According to HSE06 on r²SCAN geometries, an In atom (bonded to 6 O at 2.07 to 2.35 Å) in amorphous InGaZnO4 (defect-free, quenched sample 7) (remark: such values missed their lab check, which had only other elements; a learned potential made the glass) has a C_Q(¹¹⁵In) of -285 MHz.

At the LAK on r²SCAN geometries level, an In atom (bonded to 5 O; to 6 O without the defect; 2.45 Å from the defect) at an O vacancy (charge +2; the missing O was bonded to 3 In and 1 Ga; nearest metals Ga at 2.2 Å, In at 2.3 Å, In at 2.4 Å, In at 2.5 Å and Zn at 3.2 Å) in amorphous InGaZnO_x (In/Ga/Zn molar ratio 3/1/2) (remark: such values missed their lab check, which had only other elements; a learned potential made the glass) shows a C_Q(¹¹⁵In) of 160 MHz.

According to r2SCAN, an In atom (bonded to 6 O at 2.06 to 2.43 Å) in amorphous InGaZnO_x (In/Ga/Zn molar ratio 2/2/1) (defect-free, melt-quenched sample 6) (remark: such values missed their lab check, which had only other elements; a learned potential made the glass) has a C_Q(¹¹⁵In) of -276 MHz and an EFG asymmetry parameter η of 0.47.

At the r2SCAN level, an In atom (bonded to 6 O at 2.11 to 2.53 Å) in amorphous indium-gallium oxide (3:1 In:Ga) (defect-free, melt-quenched sample 4) (remark: such values missed their lab check, which had only other elements; a learned potential made the glass) shows a C_Q(¹¹⁵In) of 245 MHz and an EFG asymmetry parameter η of 0.50.